Simulation summary

According to ωB97M-V//ωB97X-D3(BJ), gaseous RuO2Cl2 (name: dichlorodioxoruthenium) (remark: not checked against measurements; unsure, as CCSD(T) disagrees) has an electron affinity (vertical) of 3.21 eV and a vertical detachment energy (VDE) of the anion of 3.92 eV.